Compound & Space group & Method & Result \\
\hline
RbCo5S8 & C2/m & r2SCAN & CBM effective mass 2.00 m0 \\
YMn4Al8 & I4/mmm & r2SCAN & shortest Mn–Mn bond length 2.54 Å; nearest-neighbour Mn–Al distance 2.57 Å; nearest-neighbour Y–Al distance 3.04 Å \\